Computed values

Within PBEsol, Fe$_{2}$Pd$_{3}$Ni$_{3}$ in No. 47 ((001) in-plane biaxial strain of -1%) is found to have a longest Fe–X distance (X = first-shell neighbor) of 2.668 Å and a strain along the (001) plane normal of 1.197 %.

Fe$_{2}$PdNi$_{5}$ in No. 55 ((001) in-plane biaxial strain of -0.5%) was studied in PBEsol, where its longest Fe–X distance (X = first-shell neighbor) equals 2.594 Å and its strain along the (001) plane normal equals 0.613 %.